First-principles data

Crystal	Symmetry	System	Functional	Result	observed
Pt₄Pd₄Zn	I4/mmm, tetragonal	(100) surface plane, 8.2 Å slab	vdW-DF2	work function Φ 5.43 eV	-
NbRh	Pmma, orthorhombic	-	r2SCAN+SOC	D(E) averaged from about 0.4 eV below to about 0.4 eV above EF 0.854 states/eV per atom	-
HCdOF	-	(010)-oriented film, ca. 11 Å thick, in the ordered crystal's own setting, outermost F sites occupied by Cl	mTASK	IP 7.73 eV	-
zinc silicate-II	-	-	HSE06	lowest photon energy hν with α ≥ 10 μm⁻¹ 6.159 eV; optical reflectance for 589 nm light 6.427 %; RI at 589 nm 1.679; extinction coefficient at 589 nm 0.000; RI at 193 nm 1.854; extinction coefficient at 193 nm 0.172	Zn2SiO4 (willemite, R-3): refractive index 1.691 (at 589 nm)